Calculated properties

crystal & space group & case & theory & remark & result \\
\hline
baddeleyite-type HfO$_{2}$ & - & magnesium dopant on a hafnium site, net magnetization 0 μB (q = 0), 1 μB (q = -1) & DFT (r2SCAN) & one charge is never the lowest (negative U); one vibration describes it poorly; from an extrapolated curve; such values missed their lab check & S (q = 0, from the q = -1 geometry) 21 \\
β-Ga$_{2}$O$_{3}$ & C2/m & arsenic dopant on an oxygen site, O site, CN = 4 (Ga), d$_{avg}$ = 2.01 Å, M = 1 μB (q = +4), 0 μB (q = +3) & DFT (r2SCAN) & it has rearranged away from the named sites; one charge is never the lowest (negative U); an unsure charge correction; one vibration describes it poorly; such values missed their lab check & S (q = +4, from the q = +3 geometry) 48; ħΩ (charge +4, +4/+3 configuration coordinate) 26 meV; S (q = +3, from the q = +4 geometry) 53; ħΩ (charge +3, +4/+3 configuration coordinate) 22 meV; emission bandwidth at 0 K for electron capture by a center of charge +4 0.40 eV \\
α-quartz SiO$_{2}$ & - & arsenic dopant on a silicon site paired with a hydrogen interstitial defect, net magnetization 0 μB (q = 0), 1 μB (q = -1) & DFT (r2SCAN) & it has rearranged away from the named sites; one charge is never the lowest (negative U); one vibration describes it poorly; such values missed their lab check & S (q = 0, from the q = -1 geometry) 89; ħΩ (charge 0, 0/-1 configuration coordinate) 27 meV; ħΩ (charge -1, 0/-1 configuration coordinate) 27 meV; spectral width of the emission at T = 0 K (h⁺ capture, initial q = -1) 0.57 eV \\
Si & - & gold interstitial defect, net magnetization 0 μB (q = +1), 1 μB (q = 0) & DFT (r2SCAN) & one charge is never the lowest (negative U); one vibration describes it poorly; such values missed their lab check & S (q = +1, from the q = 0 geometry) 28; ħΩ (charge +1, +1/0 configuration coordinate) 6 meV; ħΩ (charge 0, +1/0 configuration coordinate) 8 meV \\